When the reaction Si2Cl6 → SiCl3* + SiCl3* on pristine TiN(100) (1.16 nm² cell, gas at 10 Pa) is calculated with transition-state theory on r2SCAN+rVV10 (remark: this method missed its lab check on sticking probabilities; the adsorbed molecule has a nearly broken bond; the product can fall back, so it assumes a further step that takes 1 s; with estimated vibrations), the log10 of the net turnover frequency in s⁻¹ at 150 °C, neglecting competing reactions is 1.0, the log10 of the net turnover frequency in s⁻¹ at 250 °C, neglecting competing reactions is 0.8, the log10 of the net turnover frequency in s⁻¹ at 350 °C, neglecting competing reactions is 0.6 and the log10 of the net turnover frequency in s⁻¹ at 450 °C, neglecting competing reactions is 0.5.
We ran ωB97M-V//ωB97X-D3(BJ) on the gas-phase dissociative electron attachment e⁻ + PCl4 → PCl3⁻ + Cl (remark: not checked against measurements) and found that its thermodynamic threshold (T = 0 K) is -0.34 eV.
We ran r2SCAN+rVV10 on the coincidence interface of Rh(111) with N-terminated TiN(111) (matched at 16:13 surface cells, rotated by 13.9°, TiN strained by -0.4% and -0.4%) (remark: the same calculation in r2SCAN missed its lab check; an idealized interface) and found that its W_ad is 2.85 J/m2.
When interstitial H in a metal/insulator/metal stack of amorphous Al2O3 between W(110) electrodes, with 6.2 more O per nm² (8.6 Å from the electrode's outer plane at interface 1, in the amorphous Al2O3, 8.8×10¹³ per cm²) is calculated with HSE (remark: one site in one model), the defect charge q for the Fermi level at that of the electrode is -1 e, the change in the electrode's Bader electron count caused by the defect is -0.47, the closest-neighbor bond length of the H atom, to Al is 1.6 angstrom and the Bader partial charge of H is -0.75 e.